DFT results

[DFT-PBEsol] MoVSe4 [P-6m2, hexagonal]: density of states within about 0.4 eV of the Fermi level = 0.336 states/eV per atom, spin polarisation near the Fermi level = -14.58 %, largest spin moment on one atom = 0.668 μB